First-principles data

| crystal | symmetry | case | functional | remark | result |
|---|---|---|---|---|---|
| bare β-Ga2O3 (010) surface | - | F atom (bonded to Mo; F-Mo 1.86 Å) of intact adsorbed MoF6, adsorption density 0.73 nm⁻² | r2SCAN on r2SCAN+rVV10 geometries | the surface is metastable, as it has a lower form; partly dissociated, with a bond stretched by over 18%; at best metastable, as a reacted form is lower; a bond of the surface opens; less sure, as electrons probably drifted into a level that the hole pulls down | Bader charge of F (with the core hole, counting its charge) 0.05 e; adsorbate's gain of Bader electrons with the core hole (which overstates the charge transfer) 0.40 |
| clean m-HfO2(001) | - | F atom (bonded to Hf of the surface) of reacted MoF6 (split into F4Mo (on Hf and O) and 2 × F (on Hf)), adsorption density 0.95 nm⁻² | r2SCAN on r2SCAN+rVV10 geometries | the surface is metastable, as it has a lower form; other products may be lower | Bader charge of F (ground state) -0.71 e; Bader charge of F (with the core hole, counting its charge) 0.03 e; adsorbate's gain of Bader electrons with the core hole (which overstates the charge transfer) 0.19 |
| hydroxylated MgO(111), with 13.1 bridging OH per nm² | - | F atom (bonded to W; one of 6 alike) of intact adsorbed WF6, coverage 1.09 per nm² | r2SCAN on r2SCAN+rVV10 geometries | at best metastable, as a reacted form is lower; a bond of the surface opens | Bader charge of F (ground state) -0.60 e; range of the initial-state F 1s shifts over the like atoms (highest less lowest) 0.16 eV |
| V (vanadium metal) | Im-3m, #229 | one fluorine atom captured by a single vacancy, F adjacent to 5 V | r²SCAN | run without spin, though r2SCAN would give the crystal moments | Bader charge of F -0.84 e; Bader volume of F 8.9 Å³ |
| HfSiO4 | I41/amd | F on O's site next to La on Hf's site, charge 0, atom: F with 1 Si at 1.65 Å, 1 La at 2.40 Å and 1 Hf at 2.43 Å, part of the defect | r²SCAN | - | Bader charge of F (ground state) -0.86 e |
| OH/H-terminated Si0.5Ge0.5(100) (OH on Si and H on Ge of each dimer, alternating sides along the row) | - | F atom (bonded to Si of the surface; F-surface Si 1.59 Å) of reacted ClF3 (split into Cl (on Si) and 3 × F (on Si)), adsorption density 0.82 nm⁻² | r2SCAN on r2SCAN+rVV10 geometries | one random arrangement of the alloy; other products may be lower | Bader charge of F (ground state) -0.85 e; Bader charge of F (with the core hole, counting its charge) -0.04 e; adsorbate's gain of Bader electrons with the core hole (which overstates the charge transfer) 0.15 |